NV [#187], iron at the vanadium position (Fe$_\text{V}$), rich limits from the elemental reference phases or the onset of spontaneous vacancy formation, neglecting secondary compound phases | r2SCAN (remark: not checked against measurements) | solution energy of Fe under V-rich conditions, relative to bulk Fe: 2.93 eV | solution energy of Fe under N-rich conditions, relative to bulk Fe: 0.22 eV
Zn atom dissolved interstitially in amorphous Si$_2$N$_2$O, q = +2, E$_F$ = E$_g$/2 above the VBM, average of the lowest-energy sites of all cells | r2SCAN (remark: not checked against measurements; a learned potential made the glass; the guest binds to a flaw of the glass in some cells) | E$_{sol}$ (ref. bulk Zn): 2.37 eV | incorporation energy relative to an isolated Zn atom: 0.90 eV
NiSi [Pnma], interstitial Br, most stable site, Br takes a site of Si and pushes that atom out, Br next to 6 Ni and 3 Si, one Si atom moved from its own site to a site of Ni, host Ni displaced off the lattice sites, Br taken from Br2 gas | RPBE on rescaled r2SCAN geometries (remark: not checked against measurements; the small cell strains the interstitial, raising its energy) | solution energy without ZPE correction: 5.27 eV | solution energy including r2SCAN zero-point energy: 5.29 eV
NbB2 [P6/mmm], Mn on B's site | r2SCAN (remark: not checked against measurements; the ideal crystal is unstable in this method) | heat of solution of manganese (references: bulk Mn and bulk B): 2.14 eV
IrO$_2$ [#136], vanadium at the iridium position | PBEsol on r2SCAN geometries (remark: not checked against measurements) | heat of solution of vanadium (references: bulk V and bulk Ir): -4.49 eV
TiSi2 [Cmcm], interstitial V | RPBE on r2SCAN geometries (remark: not checked against measurements) | dissolution energy of V, referenced to bulk V: 2.46 eV
CMo$_2$ [#60], bismuth at the molybdenum position (Bi$_\text{Mo}$) | r2SCAN (remark: not checked against measurements) | heat of solution of bismuth (references: bulk Bi and bulk Mo): 5.42 eV
Pd_i in a-SiN:H ([H] = 20 at.%), q = -1, E$_F$ = E$_g$/2 above the VBM, average of the lowest-energy sites of all cells | r2SCAN+rVV10 on r2SCAN geometries (remark: not checked against measurements; the glass is a bond-switching model; the guest binds to a flaw of the glass in some cells) | E$_{sol}$ (ref. bulk Pd): 1.88 eV | incorporation energy relative to an isolated Pd atom: -2.56 eV
Si$_3$Ti$_5$ [#193], iridium at the silicon position (Ir$_\text{Si}$) | PBEsol on r2SCAN geometries (remark: not checked against measurements) | heat of solution of iridium (references: bulk Ir and bulk Si): 1.02 eV
Si$_2$Zr [#63], ruthenium at the zirconium position (Ru$_\text{Zr}$) | optB86b-vdW on r2SCAN geometries (remark: not checked against measurements) | heat of solution of ruthenium (references: bulk Ru and bulk Zr): 2.68 eV
single Mn impurity in porous organosilicate glass (SiCOH) with methyl groups numbering two-thirds of the Si atoms, net charge 0, mean of per-cell minimum-energy sites | DD-PBE0 on r2SCAN geometries (remark: not checked against measurements; the glass is a bond-switching model) | incorporation energy relative to an isolated Mn atom: -0.47 eV
B$_2$Hf [#191], bismuth at the hafnium position (Bi$_\text{Hf}$), rich limits from the elemental reference phases or the onset of spontaneous vacancy formation, neglecting secondary compound phases | RPBE on r2SCAN geometries (remark: not checked against measurements; may not be converged with the cell's size) | solution energy of Bi under Hf-rich conditions, relative to bulk Bi: 8.48 eV | solution energy of Bi under B-rich conditions, relative to bulk Bi: 5.54 eV
an extra Ta atom in amorphous Cu50Zr50, relaxed from the largest voids, mean over sites | RPBE on r2SCAN geometries (remark: not checked against measurements; a learned potential made the glass) | E$_{sol}$ (ref. bulk Ta): 1.12 eV | dissolution energy at the saddle point of the lowest-barrier hop, relative to bulk Ta: 1.96 eV
C$_2$SiTi$_3$ [#194], interstitial gold (Au$_\text{i}$) | optB86b-vdW on r2SCAN geometries (remark: not checked against measurements) | dissolution energy of Au, referenced to bulk Au: 1.54 eV
IrSi [#62], vanadium at the silicon position | PBEsol on r2SCAN geometries (remark: not checked against measurements) | heat of solution of vanadium (references: bulk V and bulk Si): 1.61 eV
NbN [P-6m2], C trapped at a vacancy of N, C next to 6 Nb and 2 N, including the vacancy's formation, C taken from CH4 with release of H2, removed N referred to the pure element | RPBE on rescaled r2SCAN geometries (remark: not checked against measurements) | solution energy without ZPE correction: 2.59 eV | solution energy including r2SCAN zero-point energy: 2.05 eV
AlN$_2$Ti [#141], interstitial magnesium (Mg$_\text{i}$), ordered phase of the alloy | optB86b-vdW on r2SCAN geometries (remark: not checked against measurements; a lower, disordered structure isn't counted; it pushes an atom of Al off its site) | dissolution energy of Mg, referenced to bulk Mg: 8.18 eV
RuSi [#221], bound I–vacancy pair, with the vacancy on the Si site,, I neighbouring 8 Ru and 6 Si, vacancy creation included, I from HI precursor giving off H$_2$, Si removed to its elemental phase | r2SCAN+rVV10 on rescaled r2SCAN geometries (remark: not checked against measurements) | solution energy without ZPE correction: 6.34 eV | solution energy including r2SCAN zero-point energy: 6.36 eV
AlCTa$_2$ [#194], rhodium at the aluminum position (Rh$_\text{Al}$) | RPBE on r2SCAN geometries (remark: not checked against measurements) | heat of solution of rhodium (references: bulk Rh and bulk Al): 0.21 eV
CNTi$_2$ [#141], interstitial rhenium (Re$_\text{i}$), ordered phase of the alloy | RPBE on r2SCAN geometries (remark: not checked against measurements) | dissolution energy of Re, referenced to bulk Re: 9.50 eV
CNb [#225], osmium at the niobium position (Os$_\text{Nb}$), rich limits from the elemental reference phases or the onset of spontaneous vacancy formation, neglecting secondary compound phases | r2SCAN (remark: not checked against measurements) | solution energy of Os under Nb-rich conditions, relative to bulk Os: 2.49 eV | solution energy of Os under C-rich conditions, relative to bulk Os: 2.43 eV
TiSi [Pnma], Os on Ti's site | RPBE on r2SCAN geometries (remark: not checked against measurements) | heat of solution of osmium (references: bulk Os and bulk Ti): 2.04 eV
an extra Fe atom in organosilicate glass (SiCOH) with one methyl group to each Si, charge +2, Fermi level at mid-gap, mean over cells' lowest sites | PBEsol on r2SCAN geometries (remark: not checked against measurements; the glass is a bond-switching model) | E$_{sol}$ (ref. bulk Fe): 5.20 eV | incorporation energy relative to an isolated Fe atom: -0.46 eV
Si$_2$Ta [#180], bound N–vacancy pair, with the vacancy on the Ta site,, relative to the defect-free crystal, N adjacent to 4 Si, NH$_3$ as N source and H$_2$ as by-product, pure Ta as reservoir for the removed Ta | PBEsol on rescaled r2SCAN geometries (remark: not checked against measurements) | solution energy without ZPE correction: 5.15 eV | solution energy including r2SCAN zero-point energy: 4.73 eV